AlF3 in Pm-3m, +1.5% biaxial strain in the (111) plane
functional: DFT-PBE
calculated smallest direct gap: 8.264 eV
observed: unstrained AlF3 (R-3c): band gap = 11.0 eV (approximate value)

reidite (ZrSiO4) in I41/a, +2% biaxial strain in the (100) plane
functional: PBE0@PBE
calculated smallest direct gap: 7.145 eV

Li2GaAlO4 in C2/m, +3% biaxial strain in the (001) plane
functional: HSE06@PBE
calculated smallest direct gap: 6.114 eV

rutile TiO2 in P42/mnm, +3% uniaxial strain along [001], other dimensions held
functional: GW (G0W0@LDA)
calculated smallest direct gap: 3.139 eV
observed: unstrained TiO2 (rutile, P42/mnm): smallest direct gap = 3.2 eV

SnMoS4 in P-6m2, hexagonal
functional: LDA (VWN)
remark: doubtful: the gap is so narrow that the bands may be crossed or inverted
calculated smallest direct gap: 1.136 eV

HZO (HfZrO4) in Pmmn, orthorhombic, +2.4% (001) biaxial strain
functional: TPSS
calculated smallest direct gap: 4.047 eV

InAgZr2O6 in I-42m
functional: revTPSS
calculated smallest direct gap: 1.195 eV

Si3GeO8 in C2, monoclinic, sheared by +1.12% between the [010] and [001] axes
functional: DFT-PBEsol
calculated smallest direct gap: 4.762 eV

TiSO5 in Pnma, orthorhombic
functional: PBE0
calculated smallest direct gap: 4.324 eV

Ba2SrTi3O9 in P4mm, tetragonal
functional: LAK
calculated smallest direct gap: 2.849 eV

Zn3STe2 in C222, orthorhombic, +1.2% (001) biaxial strain
functional: HSE06@PBE
calculated smallest direct gap: 1.991 eV

GaB4N3P2 in R3m, rhombohedral, +3% (0001) biaxial strain
functional: GFN1-xTB (tight binding)
calculated smallest direct gap: 0.514 eV

In3AlO6 in R3, rhombohedral
functional: DFT-PBEsol
calculated smallest direct gap: 1.826 eV

MgPb2S2Se in Immm, orthorhombic
functional: SCAN
calculated smallest direct gap: 1.633 eV

ZrSn2GeSi2N8 in Pm, monoclinic, -4.5% axial strain along [001] at fixed cross-section
functional: DFT (LDA)
calculated smallest direct gap: 1.794 eV

PbSnI6 in R3, rhombohedral, under uniaxial strain of -0.8% in the [11-20] direction
functional: r²SCAN+D3(BJ)
calculated smallest direct gap: 1.030 eV